First-principles data

Tb2SiCl2 in P-3m1, V_Cl defect; HSE06 hybrid DFT (remark: 4f levels left out); (+/0) CTL above the VBM: 0.19 eV; (+/0) CTL below the CBM: 0.00 eV
Ba4HfAs4 in P4_2/nmc, (100) slab, terminated by Ba (out of BaAs), with As (out of BaAs) and Ba2HfAs2 beneath, from the bulk band edges; HSE06 hybrid DFT; electron affinity (EA): 1.74 eV